DFT results

formula, symmetry, case, functional, remark, "on-site magnetic moment of Re in the +2 charge state, integrated over the PAW sphere [μ_B]", "on-site magnetic moment of Re in the +1 charge state, integrated over the PAW sphere [μ_B]"
ordered In0.125Al0.875N, Cm, "substitutional rhenium impurity at the indium site, alloy with ordered site occupancies", r²SCAN, the spin is unsure, 1.51, 0.81